Computed values

Sb/Hf(0001) (single adatom, B step, triangular microfacet) was studied in transition-state theory on r2SCAN+rVV10 with PBEsol's prefactor (remark: this method missed its lab check on barriers; the slab's magnetism may be an artefact), where its jump rate per path parallel to the step at its foot, 25 °C equals 4100 s⁻¹, its jump rate per path parallel to the step at its foot, 100 °C equals 230000 s⁻¹, its jump rate per path parallel to the step at its foot, 250 °C equals 2.3e+07 s⁻¹ and its jump rate per path parallel to the step at its foot, 400 °C equals 2.9e+08 s⁻¹.

gaseous ZnMe(OAc) (name: (acetato)(methyl)zinc) was studied in binary-encounter-Bethe (BEB) theory on G0W0 levels//ωB97X-D3(BJ) (remark: not checked against measurements), where its incident electron energy at maximum ionization cross section equals 92 eV.

Within r2SCAN with HSE06 band edges, K at an interstitial site (K_i) in cubic GaP (in the growth that favours it most, with chemical potentials relative to the elements of -0.59 eV for K) (remark: a lower state may be missing; not checked against measurements) is found to have a formation energy (charge +1, Fermi level at VBM) of 3.12 eV and an E_form (EF at midgap) of 4.25 eV.

The vacancy-Hf pair (V_Ga–Hf_Ga) in β-Ga2O3 (C2/m, No. 12) (on the Ga site with 4 O neighbours at a mean 1.84 Å and the Ga site with 4 O neighbours at a mean 1.84 Å, net spin 1 μB at charge +1 and 2 μB at charge 0, in a metastable form at charge +1) was studied in HISS (remark: it has rearranged away from the named sites; one charge is never the lowest (negative U); may be a broken-symmetry spin state; its two charges lie on unlike sites), where its ΔQ (+1/0) equals 3.10 amu^½ Å and its max. atomic displacement, +1/0 equals 0.22 angstrom.

Within DD-r2SCAN, the Zr-Hf pair (Zr_Al–Hf_Al) in alpha-Al2O3 (R-3c, No. 167) (in its lowest form at each charge) (remark: its two charges lie on unlike sites or axes; not checked against measurements) is found to have a (0/1-) level relative to the valence band maximum of 8.02 eV, a pressure coefficient of the energy separation from the VBM up to the (0/-1) level of 21 meV/GPa and a d[EC − ε(0/-1)]/dP of 29 meV/GPa.

An S atom (bonded to O and Hf of the surface) of adsorbed atomic S on hydroxylated m-HfO2(-111) slab with 2.3 singly coordinated and 2.3 bridge-bonded OH groups per nm² of surface (coverage 0.76 per nm²) was studied in r2SCAN on r2SCAN+rVV10 geometries (remark: a bond of the surface opens), where its ground-state QTAIM charge of S equals -0.12 e, its Bader charge on core-ionised S, counting the hole's positive charge equals 0.17 e and its Bader electrons gained by the adsorbate upon core-hole creation (overestimates the charge transfer) equals 0.71.

N(CH3)2(ads) → CH3NCH2(ads) + H(ads) on TaSi2(10-12) (Si termination, Si precoverage 11.8 nm⁻²) (1.53 nm² cell) was studied in r2SCAN+rVV10//rev-vdW-DF2 (remark: the same calculation in rev-vdW-DF2 missed its lab check on clean surfaces' barriers), where its activation energy (Ea) relative to the adsorbed reactant state equals 1.37 eV, its reverse barrier height, Eb,rev, from products at infinite separation on the surface equals 1.86 eV and its ΔETS relative to the clean surface (gas-phase reference for both) equals -0.11 eV.

the metathesis reaction PtF6 + Al(CH3)2Cl → PtClF5 + Al(CH3)2F in the gas phase was studied in ωB97X-D3(BJ), where its newly formed Pt–Cl bond distance in product 1 equals 2.23 angstrom, its BO_Mayer(Pt–Cl) of the new bond in product 1 equals 0.96, its Hirshfeld charge q(Pt) in the first product equals 0.91 e, its Al-F bond length in the second product (bond formed by the reaction) equals 1.67 angstrom, its Mayer bond order between the newly bonded Al and F atoms in the second product equals 1.06 and its q_Hirshfeld(Al) in product 2 equals 0.65 e.